1. GaRuSr in P4/nmm: r2SCAN ρλ along the worst axis 35.8 ×10⁻¹⁶ Ω m²
2. Zn3Pt2MgSi2 in P3m1: r2SCAN ρλ along the worst axis 45.4 ×10⁻¹⁶ Ω m²
3. La2YAu3 in Cmmm: r2SCAN ρλ along the worst axis 17.4 ×10⁻¹⁶ Ω m²
4. NbRh6Sn in P4/mmm: r2SCAN ρλ along the worst axis 18.0 ×10⁻¹⁶ Ω m²
5. GaNi14Mn in Amm2: r2SCAN ρλ along the worst axis 12.3 ×10⁻¹⁶ Ω m², transport spin polarization 56 %
6. Ba2MgIn4Sn3 in P-4m2: r2SCAN ρλ along the worst axis 173 ×10⁻¹⁶ Ω m²
7. GaCrRh2 in P4/mmm: r2SCAN ρλ along the worst axis 15.4 ×10⁻¹⁶ Ω m²
8. FeNi8Si2 in Immm: r2SCAN ρλ along the worst axis 23.0 ×10⁻¹⁶ Ω m²